We ran DFT-LDA on the (001) surface of BaAs3 in P2_1/c, #14 (8.5 Å film) and found that its ionisation energy is 3.77 eV.

When the (110) surface of Mg5Ag4Zn in P4/mmm, #123 (9.4 Å film) is calculated with r2SCAN meta-GGA, the mean nearest-neighbour (NN) spacing is 2.817 angstrom, the geometric slab thickness excluding atomic radii is 7.490 angstrom and the closest atom–atom distance is 2.779 angstrom.

When an atomically thin sheet of Y2CI2 in P-3m1, #164 (3 layers) is calculated with MS1, the conduction band minimum below the vacuum level is 4.45 eV.

When MnNi3TeSe3 in R3m is calculated with optB86b-vdW (remark: doubtful: it includes the strain energy of another functional's geometry), the energy relative to the composition-weighted average of MnNi3Se4 and MnNi3Te4 in their P-43m forms is -2.612 meV atom⁻¹.

When Ti substituting for Nb (6-fold site) in LuAlNb2O8 in P1 (1 in 6) is calculated with N12, the net spin magnetic moment per cell is 1.002 μ_B and the largest local magnetic moment (spin contribution) is 0.710 μ_B.

We ran r2SCAN meta-GGA on the (10-10) surface of La2Zn6Ge3 in P-62m, #189 (13.2 Å film) and found that its mean density of states in a window of roughly ±0.2 eV centred on E_F is 0.343 states/eV per atom.

When a (0001) film of CoNi3Cu2 (about 12 Å thick, with Pt for the outermost Ni) is calculated with PBEsol+DMFT, the maximum long-time d-shell magnetic moment in the paramagnetic phase is 1.400 μ_B, the maximum short-time (τ = 0) d-shell moment is 1.783 μ_B and the m*/m_band is 2.946.

We ran DFT (PBEsol) on a neutral arsenic-on-antimony antisite in InAl4As4Sb in R3m, #160 (40-atom cell) and found that its calculated widest gap in the density of states around E_F is 0.681 eV and its calculated HOMO-LUMO energy gap ΔE_HL is 0.681 eV.

We ran DFT (PBEsol) on the (100) surface of Nb2TiVO8 in Cmmm, #65 (9.9 Å film) (remark: doubtful: the cell isn't fully relaxed) and found that its magnetic moment is 0.15 μB/atom.

We ran r2SCAN meta-GGA on the (100) surface of K4OBr2 in I4/mmm (12.8 Å film) and found that its ionisation energy is 2.55 eV.

We ran r2SCAN+SOC on the (010) surface of UReB4 in Cmmm, #65 (13.9 Å film) and found that its E_vac − E_F is 3.16 eV.

We ran DFT (PBEsol) on Sr2CaPbSe4 in P2/m, #10 and found that its elastic Debye temperature θ_D is 251.5 K.

We ran r2SCAN+SOC on Au4Ag4Sn in I4/mmm (remark: doubtful) and found that its mean density of states in a window of roughly ±0.2 eV centred on E_F is 0.238 states/eV per atom.

We ran r2SCAN meta-GGA on the (110) surface of NiAu4Ag in P4/mmm, #123 (8.1 Å film) and found that its mean nearest-neighbour (NN) spacing is 2.724 angstrom, its geometric slab thickness excluding atomic radii is 6.244 angstrom and its closest atom–atom distance is 2.556 angstrom.

We ran DFT (PBEsol) on a neutral vacant yttrium site (next to 3 As and 3 Bi) in Y6As2SbBi3 in P-1, #2 (36-atom cell, from the pure elements) and found that its ΔE_f is 4.57 eV.

We ran DFT (PBEsol) on the (11-20) surface of CaY3 in P-6m2, #187 (3.6 Å film) (remark: doubtful: the cells may differ in a second way, such as a distortion that only some of them made, so their differences needn't come from the stated change) and found that its surface energy is 1.02 J/m².

We ran HSE06 hybrid DFT on a neutral indium-on-antimony antisite (next to 1 Al and 3 In) in In3Al2AsSb4 in C2, #5 (30-atom cell, from the pure elements) (remark: doubtful: it includes the strain energy of another functional's geometry) and found that its ΔE_f is 2.14 eV.

When the (10-10) surface of Sr2Ag3In6 in P-62m, #189 (7.3 Å film) is calculated with r2SCAN meta-GGA, the surface energy is 0.76 J/m².

When a neutral vacant phosphorus site in ScCu4P2 in P4_2/mnm, #136 (28-atom cell, from the pure elements) is calculated with r2SCAN+D3(BJ)-ATM (remark: doubtful: it includes the strain energy of another functional's geometry), the ΔE_f is 2.55 eV.

We ran HISS on Pt4GaSi in P4/mmm, #123 and found that its mean density of states in a window of roughly ±0.4 eV centred on E_F is 0.128 states/eV per atom.

We ran HSE06 hybrid DFT on the (001) surface of LiUN2 in I41/amd (11.0 Å film) (remark: doubtful) and found that its conduction band minimum below the vacuum level is 1.51 eV.

We ran OFR2 on arsenic substituting for niobium in cubic BaNbO3 (1 in 7) and found that its mean density of states in a window of roughly ±0.4 eV centred on E_F is 0.213 states/eV per atom.

We ran DFT-LDA on an atomically thin sheet of MnGeS4 in C2/m, #12 (2 layers) and found that its mean density of states in a window of roughly ±0.2 eV centred on E_F is 0.332 states/eV per atom, its spin polarization near the Fermi level is 15.15 % and its largest local magnetic moment (spin contribution) is 2.607 μ_B.

We ran r2SCAN meta-GGA on the (11-20) surface of ScMoC2 in P63/mmc (7.8 Å film) and found that its calculated E_gap is 0.00 eV.

We ran DFT (PBEsol) on Cu3Ag3Sn2Sb2 in Pm, #6 and found that its elastic Debye temperature θ_D is 198.1 K.

When tin substituting for arsenic (site 4 of 4) in In3Al2PAs4 in Imm2, #44 (1 in 20) is calculated with WC (remark: doubtful), the net spin magnetic moment per cell is 0.256 μ_B and the largest local magnetic moment (spin contribution) is 0.030 μ_B.

When Be substituting for Ni in B20 NiSi in P213 (1 in 16) is calculated with OFR2 (remark: doubtful: it includes the strain energy of another functional's geometry), the substitution energy is 2.22 eV.

When neutral interstitial hydrogen in ZrNb2MoS8 in Imm2, #44 (24-atom cell) is calculated with optB88-vdW, the mean density of states in a window of roughly ±0.4 eV centred on E_F is 0.550 states/eV per atom.

We ran DFT (PBEsol) on NiSe2V2O10 in P-1, #2 and found that its largest local magnetic moment (spin contribution) is 1.479 μ_B.

We ran DFT (PBEsol) on YPt2Ge in P6_3/mmc, #194 and found that its mean density of states in a window of roughly ±0.2 eV centred on E_F is 0.435 states/eV per atom, its G_VRH is 56.62 GPa, its polycrystalline Young's modulus (Hill) is 151.1 GPa, its elastic stiffness constant C11 is 239.6 GPa, its elastic stiffness constant C12 is 149.9 GPa and its elastic stiffness constant C13 is 94.42 GPa.

We ran r2SCAN meta-GGA on Tl3NbS4 in I-43m and found that its calculated widest gap in the density of states around E_F is 2.735 eV and its calculated HOMO-LUMO energy gap ΔE_HL is 2.735 eV. When it is measured, the optical gap is 2.5 eV (optical transmittance edge).

We ran HSE06 hybrid DFT on the (010) surface of Cd2HgZn2S5 in Cm, #8 (7.9 Å film) and found that its mean nearest-neighbour (NN) spacing is 2.374 angstrom, its geometric slab thickness excluding atomic radii is 6.538 angstrom and its closest atom–atom distance is 2.272 angstrom.